Calculated properties

Hf$_{5}$Ge$_{4}$ (101) surface (space group Pnma)
functional: DFT (r2SCAN)
surface formation energy: 1.68 J/m^2

Ba$_{24}$Sc$_{23}$O$_{56}$(AsO$_{4}$) (space group Pm)
functional: DFT (r2SCAN)
heat of formation: -3.36 eV per atom

CuCd$_{2}$GaS$_{4}$ (space group Cm)
functional: DFT (r2SCAN)
magnetic moment: 0.00 μB/atom

Y$_{3}$Rh (space group Pnma), without spin polarization
functional: DFT (r2SCAN)
heat of formation: -0.51 eV per atom

stannite CuZn$_{2}$InS$_{4}$, Cr$_{\mathrm{In}}$
functional: r2SCAN, against HSE06's band edges
donor transition level below the conduction band minimum: 1.41 eV
acceptor ionisation energy (E$_{A}$ − E$_{V}$): 1.49 eV
energy separation between the deepest defect level and the nearest band edge: 0.63 eV
defect PL peak position: 1.10 eV
defect capture barrier E$_{b}$ (classical): 0.97 eV

Ag$_{3}$Ge$_{5}$P$_{6}$ (space group I-43m), V$_{\mathrm{Ag}}$[0], Ag-rich regime
functional: DFT (r2SCAN)
energy of formation: 1.03 eV

HfZr4O (space group C2/c)
functional: r2SCAN+rVV10
D$_{calc}$: 7.92 g/cm3
signed distance to the hull of all other phases (positive above): 26 meV per atom
cohesive energy: 6.60 eV per atom
electronic density of states at the Fermi level N(E$_{F}$): 0.49 per eV per atom

Ba$_{3}$As$_{4}$ (space group Fdd2)
functional: hybrid DFT (HSE06)
computed VBM–CBM gap: 1.02 eV

Sc$_{2}$O$_{2}$S (scandium oxysulfide) (space group P6$_{3}$/mmc), (10-10) slab
functional: DFT (r2SCAN)
surface formation energy: 0.93 J/m^2

NiRhAs (210) surface (space group Pnma), without spin polarization
functional: DFT (r2SCAN)
vacuum work function: 4.92 eV

orthorhombic CaMoO$_{3}$
functional: HSE06, on the structure from r2SCAN+U
clamped-ion dielectric permittivity ε(∞): 7.13

RaErAuSe$_{3}$ (space group Cmcm)
functional: r2SCAN+rVV10
cell volume per atom: 26.9 Å^3/atom

ordered Sn$_{0.25}$Ge$_{0.75}$Te (space group R3m), Mg$_{\mathrm{i}}$
functional: the study of a defect (r2SCAN+rVV10, against HSE06's band edges)
E$_{f}$(defect) at E$_{F}$ = (E$_{V}$ + E$_{C}$)/2 for the most favorable chemical potentials: 1.69 eV
ΔE$_{f}$ of the interstitial (E$_{F}$ at mid-gap, μ of the pure element): -0.23 eV

AgTaWO$_{6}$ (space group R3), V$_{\mathrm{O}}$[0]
functional: DFT (r2SCAN)
change in net spin moment caused by a single vacancy: 0.00 Bohr magnetons

CeRuAsN (space group P4/nmm)
functional: DFT (r2SCAN)
area fraction of {001} facets in the Wulff shape: 11.7 %

MgV2O5 (space group Cmcm)
functional: the spin-polarised Bethe-Salpeter equation (on G0W0's levels from HSE06)
BSE energy of the first d-d exciton: 1.37 eV

Pb2SbI (space group R-3m), interstitial H
functional: a hydrogen-like model (on r2SCAN+rVV10's band mass)
remark: a hydrogen-like estimate
energy separation between the deepest defect level and the nearest band edge: 0.00 eV
acceptor ionisation energy (E$_{A}$ − E$_{V}$): 0.00 eV

Sc$_{10}$Ge$_{3}$Sb$_{3}$ (space group P-62m)
functional: DFT (r2SCAN)
K$_{0}$: 85 GPa

YCuSn$_{2}$ (space group P4/nmm)
functional: DFT (r2SCAN)
computed VBM–CBM gap: 0.00 eV

Eu$_{3}$Ti$_{2}$O$_{5}$ (001) surface (space group Immm)
functional: RPBE
DFT-RPBE CO adsorption energy: -0.51 eV

SrBe8Cd7Sn16P32 (space group P-4), (201) surface
functional: DFT (r2SCAN)
remark: may be polar
surface formation energy: 0.80 J/m^2

Sr8Cr7MoO32 (space group P1)
functional: DFT (r2SCAN)
magnetic moment: 0.00 μB/atom

Ba$_{3}$SnO$_{5}$ (space group Amm2)
functional: hybrid DFT (HSE06)
computed E$_{g}$^dir: 4.16 eV
computed band gap including spin-orbit coupling: 4.03 eV

Ca$_{4}$S$_{3}$ (space group R-3m)
functional: r2SCAN+rVV10
cell volume per atom: 25.8 Å^3/atom